DFT results

[DFT-PBEsol] Cd₂InPO₂ (I4/mmm, #139): formation energy = -0.5 eV per atom
[DFT-PBE] GeSi₄C₄Sn (Imm2, #44): formation energy = 0.1 eV per atom